{"formula": "Cl2 Cs2 F2 Ge1", "sg": "Pnma", "xc": "r2SCAN meta-GGA", "r2SCAN-calculated ε_inf": 2.58}
{"formula": "KNaCuAsSe4", "sg": "I-4", "xc": "r2SCAN meta-GGA", "r2SCAN-calculated ε_inf": 7.48}
{"formula": "Al4 Ga1 Sb5", "sg": "I-4", "xc": "r2SCAN meta-GGA", "r2SCAN-calculated ε_inf": 10.99}
{"formula": "Al2 C5 Li2 N10 Zn1", "sg": "C222", "xc": "r2SCAN meta-GGA", "r2SCAN-calculated ε_inf": 2.89}
{"formula": "ZrSn3O8", "sg": "P2", "xc": "r2SCAN meta-GGA", "r2SCAN-calculated ε_inf": 4.30}
{"formula": "Ag1 Ga1 Hg2 Te4", "sg": "I-42m", "xc": "r2SCAN meta-GGA", "r2SCAN-calculated ε_inf": 12.09}
{"formula": "NaBeB3O6", "sg": "Pna21", "xc": "r2SCAN meta-GGA", "r2SCAN-calculated ε_inf": 2.33}
{"formula": "Al1 O3 Sc1", "sg": "C2/m", "xc": "r2SCAN meta-GGA", "r2SCAN-calculated ε_inf": 3.51}
{"formula": "Be2B2O5", "sg": "Cm", "xc": "r2SCAN meta-GGA", "r2SCAN-calculated ε_inf": 2.86}
{"formula": "O5 Tl5 V1", "sg": "P1", "xc": "r2SCAN meta-GGA", "r2SCAN-calculated ε_inf": 6.59}
{"formula": "O6 Sn2 Ti1", "sg": "P4_2/mnm", "xc": "r2SCAN meta-GGA", "r2SCAN-calculated ε_inf": 4.89}
{"formula": "Ag1 Al1 Be2 Te4", "sg": "I-4", "xc": "r2SCAN meta-GGA", "r2SCAN-calculated ε_inf": 7.39}